Simulation summary

InMe2Cl adsorbed on α-cristobalite SiO2(101) with 4.9 single silanols per nm², coverage 0.61 per nm², intact; rev-vdW-DF2//r2SCAN+rVV10 (remark: the same calculation in r2SCAN+rVV10 missed its lab check; counts from the monomer, though the vapour can be largely dimers); E_ads (negative for stable adsorption) -1.08 eV